Computed values

| Compound | Space group | Theory | Result |
|---|---|---|---|
| Ba3Ir2Zn | P21/c | r2SCAN | N(E$_F$) including spin-orbit coupling 0.42 per eV per atom |
| ZrTi6Bi6 | P6/mmm | r2SCAN | N(E$_F$) including spin-orbit coupling 0.41 per eV per atom |
| Sr5In5Sn | P-6m2 | r2SCAN | N(E$_F$) including spin-orbit coupling 0.44 per eV per atom |
| Mg5Tl2 | Ibam | r2SCAN | N(E$_F$) including spin-orbit coupling 0.34 per eV per atom |
| Ni7RhPt2 | P-1 | r2SCAN | N(E$_F$) including spin-orbit coupling 0.96 per eV per atom; cohesive energy E$_c$ including the spin-orbit interaction 4.80 eV per atom |
| Ca$_4$N$_8$ScTa$_3$ | R$\bar{3}$m | r2SCAN | N(E$_F$) including spin-orbit coupling 0.19 per eV per atom; cohesive energy E$_c$ including the spin-orbit interaction 6.13 eV per atom |
| NiIrS4 | P21/c | r2SCAN | N(E$_F$) including spin-orbit coupling 0.16 per eV per atom; cohesive energy E$_c$ including the spin-orbit interaction 4.18 eV per atom |
| Au$_4$Ga$_2$Zr | R$\bar{3}$m | r2SCAN | N(E$_F$) including spin-orbit coupling 0.47 per eV per atom |
| Hf3Ni | Pm-3n | r2SCAN | N(E$_F$) including spin-orbit coupling 1.26 per eV per atom; cohesive energy E$_c$ including the spin-orbit interaction 5.66 eV per atom |
| Au$_4$CuGe$_3$Sr$_2$ | P$\bar{4}$m2 | r2SCAN | N(E$_F$) including spin-orbit coupling 0.34 per eV per atom |
| GeS$_3$Te$_4$Y$_8$ | R$\bar{3}$m | r2SCAN+rVV10 | N(E$_F$) including spin-orbit coupling 0.41 per eV per atom |
| Hf$_6$InZn$_5$ | Immm | r2SCAN | N(E$_F$) including spin-orbit coupling 0.51 per eV per atom |
| SbSnTi$_4$ | I4mm | r2SCAN | N(E$_F$) including spin-orbit coupling 0.53 per eV per atom |
| DyLiSn | P6$_3$mc | r2SCAN | N(E$_F$) including spin-orbit coupling 0.18 per eV per atom |
| CaAgSn2Se4 | P2/m | r2SCAN+rVV10 | N(E$_F$) including spin-orbit coupling 0.22 per eV per atom |
| AgCsPaTe$_4$ | P2$_1$/m | r2SCAN+rVV10 | N(E$_F$) including spin-orbit coupling 0.33 per eV per atom |
| FeGa$_2$Hf$_3$Zr$_3$ | P$\bar{6}$2m | r2SCAN | N(E$_F$) including spin-orbit coupling 0.94 per eV per atom |
| La2CuSb4 | P-4m2 | r2SCAN+rVV10 | N(E$_F$) including spin-orbit coupling 0.36 per eV per atom |
| Zr3Te | P4/mmm | r2SCAN | N(E$_F$) including spin-orbit coupling 0.72 per eV per atom |
| Al$_4$Au$_2$Hf$_3$ | C2/m | r2SCAN | N(E$_F$) including spin-orbit coupling 0.41 per eV per atom |
| Mn$_2$TiW | P4/mmm | r2SCAN | N(E$_F$) including spin-orbit coupling 0.22 per eV per atom; cohesive energy E$_c$ including the spin-orbit interaction 4.73 eV per atom |
| AgBiPd$_5$ | P4/mmm | r2SCAN | N(E$_F$) including spin-orbit coupling 0.57 per eV per atom |
| YPo | Fm-3m | r2SCAN+rVV10 | N(E$_F$) including spin-orbit coupling 0.67 per eV per atom |
| Mg$_8$RuSn$_2$ | Immm | r2SCAN | N(E$_F$) including spin-orbit coupling 0.26 per eV per atom |
| SrPt3 | R-3m | r2SCAN | N(E$_F$) including spin-orbit coupling 0.55 per eV per atom |
| AsSb$_4$Te$_7$ | P$\bar{3}$m1 | r2SCAN+rVV10 | N(E$_F$) including spin-orbit coupling 0.38 per eV per atom |
| HfNi4Ga | F-43m | r2SCAN | N(E$_F$) including spin-orbit coupling 0.64 per eV per atom |
| AuMg$_2$SnSr | I4mm | r2SCAN | N(E$_F$) including spin-orbit coupling 0.41 per eV per atom |
| Tl2SrCu2F7 | I4/mmm | r2SCAN | N(E$_F$) including spin-orbit coupling 0.17 per eV per atom |
| AgBr$_2$F$_4$Ir | P$\bar{1}$ | r2SCAN | N(E$_F$) including spin-orbit coupling 0.32 per eV per atom |
| Au$_2$HfRh | P4/nmm | r2SCAN | N(E$_F$) including spin-orbit coupling 0.46 per eV per atom |
| In$_4$IrPd$_2$ | I4/mmm | r2SCAN | N(E$_F$) including spin-orbit coupling 0.58 per eV per atom |